Calculated properties

crystal  symmetry  case  expt.  method  remark  m_e* [m0]
Sr2MgWO6 (strontium magnesium tungstate)  I4/m  -  -  DFT (PBEsol)  -  1.14
Pb2HfTiO6  P4mm  -  -  DFT (PBEsol)  doubtful  0.95
monoclinic hafnium dioxide  P2_1/c  -  -  vdW-DF-cx  -  1.25
GeN8SiSn2Zn4  P1  -  -  PW91  -  0.15
Bi2GeTe4  R-3m  -  -  DFT (PBE)  -  0.12
AlB5N6  P-62m  uniaxial ε_[1-100] = +3%, ε_⊥ = 0  -  rev-vdW-DF2  -  1.01
InSe (indium(II) selenide)  -  nanosheet, uniaxial strain of +1% parallel to the shortest primitive vector  -  rSCAN  -  0.31
Cd5S6Zn  R3  -  -  DFT (PBEsol)  -  0.13
C8Si7Sn  Cm  +1.5% shear deformation between [001] and [010]  -  DFT (PBEsol)  -  0.35
W3MoSe4Te3S  Pm  +1.12% shear strain between [100] and [010]  -  DFT-LDA  doubtful  0.44
NiO3Zn2  P-3m1  -  -  DFT-LDA  -  0.23
H4MgO2BrCl  Cm  -  -  PBE+U  -  0.40
Cu2InO4Sc  C2/m  ε_[001] = +0.75%, uniaxial  -  DFT (PBEsol)  -  0.51
CrMoO6  -  sheet, -1% biaxial strain in its plane  -  rSCAN  -  1.01
GeO6Sr2Zr  Amm2  -  -  DFT (PBEsol)  -  0.35
BaMgSe2  R-3m  -  -  DFT (PBE)  -  0.43
Na2Se (disodium selenide)  P6_3/mmc  at p = 0.5 GPa  -  DFT (PBE)  -  0.17
KH (potassium hydride)  Fm-3m  -  -  AM05  -  0.51
SnGeS2  Cc  -  -  rev-vdW-DF2  -  0.25
Al2LaO6Y  P4/mmm  -  -  DFT (r2SCAN)  -  0.53
Cu3AsS3  R3c  -  -  DFT (PBEsol)  doubtful  0.59
GaAlO3  Cm  -  -  DFT (PBE)  -  0.31
Mo2S3Se  -  nanosheet, under an in-plane biaxial strain of -0.8%  -  DFT (PBE)  -  0.53
CsI (caesium iodide)  Fm-3m  +3% biaxial strain parallel to (001), zero out-of-plane strain  unstrained CsI (CsCl type, Pm-3m): electron mass 0.96 m_e (polaron mass)  PBE+D3(BJ)+SOC  -  0.34
Mo3S3Se5W  P3m1  under biaxial strain of +1.6% in the (0001) plane  -  GFN1-xTB (tight binding)  -  0.99
HfS2Se6Sn3  -  nanosheet  -  DFT (PBEsol)  doubtful: the gap is so narrow that the bands may be inverted  0.36
AsGa2In3P4  R3m  -  -  DFT (PBE)  -  0.04
Li7TaSe6  R3  -  -  LAK  doubtful  0.72
Hf2ZrTiO8  Pm  -3.6% uniaxial strain along [001]  -  DFT (PBEsol)  -  2.16
Br3KSr  P4/mbm  lattice fixed to that of KSrCl3  -  PBE+D3+SOC  -  0.37
Ba3Hf2O9Sn  P4/mmm  -  -  DFT (r2SCAN)  -  0.46
MgAl2SnO6  R32  -  -  SCAN  -  0.36